Compound & Symmetry & Case & Theory & Remark & Result \\
\hline
Cs4KLiFe2F12 & R-3m & - & vdW-DF-C09 & - & calculated gap between filled and empty levels 1.436 eV \\
Zn$_{2}$Pt$_{16}$Si$_{9}$ & P1 & close pair & GGA-PBEsol & doubtful: the reference from which the result counts may be unsound & interaction energy of the pair (negative for attraction) -0.073 eV \\